Bi$_{2}$IrVTe$_{6}$ (Pm, #6); r²SCAN+rVV10; E$_{f}$ -0.21 eV per atom
Cu$_{4}$TaO$_{4}$ (P2, #3); DFT-r2SCAN; E$_{f}$ -1.41 eV per atom